Computed values

* gaseous Ni(MeCp)(OH), name: hydroxo(methylcyclopentadienyl)nickel: ωB97M-V without VV10//ωB97X-D3(BJ) dipole moment 2.20 D
* gaseous TaCl5(NHMe2), name: pentachloro(dimethylamine)tantalum: ωB97M-V without VV10//ωB97X-D3(BJ) dipole moment 4.87 D
* gaseous Ti(NMe2)4, name: tetrakis(dimethylamido)titanium (TDMAT): ωB97M-V without VV10//ωB97X-D3(BJ) dipole moment 0.00 D
* gaseous Al(iPr), name: isopropylaluminium: ωB97M-V without VV10//ωB97X-D3(BJ) dipole moment 0.61 D
* gaseous NbCl4F, the monomer of Nb4Cl16F4, from the crystal with space group P-1, 1 formula unit per primitive cell: rev-vdW-DF2 dipole moment 0.32 D, lowest harmonic wavenumber 63 cm-1
* gaseous AsPhCl2, name: dichloro(phenyl)arsine: ωB97M-V without VV10//ωB97X-D3(BJ) dipole moment 3.12 D
* isolated neutral Ir–Pb atom pair, for the lowest state found, signed by the polarity of the lead end: scalar-relativistic r2SCAN dipole moment (0.45 Å apart) -0.48 D, dipole moment (0.5 Å apart) 1.36 D, dipole moment (0.6 Å apart) 2.40 D, dipole moment (0.7 Å apart) 2.56 D, dipole moment (0.8 Å apart) 2.36 D, dipole moment (0.9 Å apart) 1.93 D
* gaseous [Y(OH)3]2: PBE0-D3(BJ) dipole moment 0.01 D, HOMO energy -7.98 eV, calculated HOMO-LUMO gap 7.04 eV, zero-point energy 199.7 kJ/mol, standard entropy at 298 K 520 J/(mol K), harmonic wavenumber of the strongest infrared band 610 cm-1
* gaseous TaBr4Cl: ωB97X-D3(BJ) dipole moment 0.05 D
* gaseous GaF3(PH3): PBE0-D3(BJ) dipole moment 6.40 D, HOMO energy -9.82 eV, calculated HOMO-LUMO gap 8.60 eV, zero-point energy 87.0 kJ/mol, standard entropy at 298 K 372 J/(mol K), harmonic wavenumber of the strongest infrared band 699 cm-1
* gaseous Ta(SiH3)Cl4: ωB97X-D3(BJ) dipole moment 0.36 D
* gaseous MoHCl, name: chlorohydridomolybdenum: ωB97M-V without VV10//ωB97X-D3(BJ) dipole moment 3.79 D
* gaseous InH(OiPr), name: hydrido(isopropoxo)indium: ωB97M-V without VV10//ωB97X-D3(BJ) dipole moment 1.64 D
* isolated neutral Re–Au atom pair, for the lowest state found, signed by the polarity of the gold end: scalar-relativistic r2SCAN dipole moment (0.45 Å apart) -1.39 D, dipole moment (0.5 Å apart) -1.69 D, dipole moment (0.6 Å apart) -3.23 D, dipole moment (0.7 Å apart) -2.22 D, dipole moment (0.8 Å apart) -1.40 D, dipole moment (0.9 Å apart) -1.08 D
* gaseous TiOF2, name: difluorooxotitanium: ωB97M-V without VV10//ωB97X-D3(BJ) dipole moment 1.15 D
* gaseous Ti(MeCp)(OtBu)3: PBE0-D3(BJ) dipole moment 1.29 D, HOMO energy -6.37 eV, calculated HOMO-LUMO gap 5.71 eV, zero-point energy 1285.3 kJ/mol, standard entropy at 298 K 744 J/(mol K), harmonic wavenumber of the strongest infrared band 1216 cm-1
* isolated neutral Zn–Rh atom pair, for the lowest state found, signed by the polarity of the rhodium end: scalar-relativistic r2SCAN dipole moment (0.7 Å apart) 1.54 D, dipole moment (0.8 Å apart) 1.68 D, dipole moment (0.9 Å apart) 1.51 D, dipole moment (1 Å apart) 1.16 D, dipole moment (1.1 Å apart) 0.91 D, dipole moment (1.2 Å apart) 1.18 D
* isolated neutral As–Nb atom pair, for the lowest state found, signed by the polarity of the niobium end: scalar-relativistic r2SCAN dipole moment (0.7 Å apart) 3.26 D, dipole moment (0.8 Å apart) 3.33 D, dipole moment (0.9 Å apart) 3.10 D, dipole moment (1 Å apart) 2.71 D, dipole moment (1.1 Å apart) 0.11 D, dipole moment (1.2 Å apart) 0.87 D
* gaseous Ir(C2H4)(SiH3)2(acac), acac: acetylacetonate: ωB97X-D3(BJ) dipole moment 4.86 D
* an isolated pair of neutral Cl and Sr atoms, lowest electronic state found, positive if the Sr end is positive: scalar-relativistic r2SCAN dipole moment (0.2 Å apart) 0.91 D, dipole moment (0.25 Å apart) 0.38 D, dipole moment (0.3 Å apart) -0.31 D, dipole moment (0.35 Å apart) -1.16 D, dipole moment (0.4 Å apart) -1.76 D, dipole moment (0.45 Å apart) -0.20 D
* an isolated pair of neutral Mg and Y atoms, lowest electronic state found, positive if the Y end is positive: scalar-relativistic r2SCAN dipole moment (1.8 Å apart) 2.73 D, dipole moment (2 Å apart) 2.20 D, dipole moment (2.2 Å apart) 1.63 D, dipole moment (2.4 Å apart) 1.24 D, dipole moment (2.6 Å apart) 1.38 D, dipole moment (2.8 Å apart) 1.50 D
* gaseous CuCl(PMe3), name: chloro(trimethylphosphine)copper: ωB97M-V without VV10//ωB97X-D3(BJ) dipole moment 9.27 D
* gaseous MgCp2: PBE0-D3(BJ) dipole moment 0.01 D, HOMO energy -6.36 eV, calculated HOMO-LUMO gap 6.09 eV, zero-point energy 439.6 kJ/mol, standard entropy at 298 K 390 J/(mol K), harmonic wavenumber of the strongest infrared band 797 cm-1
* gaseous Rh(dmae)2, name: bis(2-dimethylaminoethoxo)rhodium: ωB97M-V without VV10//ωB97X-D3(BJ) dipole moment 0.11 D
* gaseous GeH2(NHMe2): PBE0-D3(BJ) dipole moment 4.78 D, HOMO energy -5.58 eV, calculated HOMO-LUMO gap 4.98 eV, zero-point energy 287.2 kJ/mol, standard entropy at 298 K 338 J/(mol K), harmonic wavenumber of the strongest infrared band 1853 cm-1
* gaseous WCl5(OEt): PBE0-D3(BJ) dipole moment 4.35 D, HOMO energy -8.68 eV, calculated HOMO-LUMO gap 3.97 eV, zero-point energy 203.4 kJ/mol, standard entropy at 298 K 493 J/(mol K), harmonic wavenumber of the strongest infrared band 368 cm-1
* gaseous ZnMe2(NH3), name: amminedimethylzinc: ωB97M-V without VV10//ωB97X-D3(BJ) dipole moment 3.92 D
* gaseous MoCpCl(CO)3, name: tricarbonylchloro(cyclopentadienyl)molybdenum: ωB97M-V without VV10//ωB97X-D3(BJ) dipole moment 5.19 D
* gaseous Ti(NMe2)3(iPr-amd), iPr-amd: N,N'-diisopropylacetamidinato: PBE0-D3(BJ) dipole moment 2.28 D, HOMO energy -5.43 eV, calculated HOMO-LUMO gap 4.92 eV, zero-point energy 1286.2 kJ/mol, standard entropy at 298 K 752 J/(mol K), harmonic wavenumber of the strongest infrared band 2954 cm-1
* gaseous B(SiH3)Cl2, name: dichloro(silyl)borane: ωB97M-V without VV10//ωB97X-D3(BJ) dipole moment 0.47 D
* isolated neutral Ne–Zn atom pair, for the lowest state found, signed by the polarity of the zinc end: scalar-relativistic r2SCAN dipole moment (0.45 Å apart) 2.24 D, dipole moment (0.5 Å apart) 2.68 D, dipole moment (0.6 Å apart) 1.75 D, dipole moment (0.7 Å apart) -2.18 D, dipole moment (0.8 Å apart) -3.61 D, dipole moment (0.9 Å apart) -4.02 D
* gaseous V(NEtMe)4, name: tetrakis(ethylmethylamido)vanadium: ωB97M-V without VV10//ωB97X-D3(BJ) dipole moment 0.14 D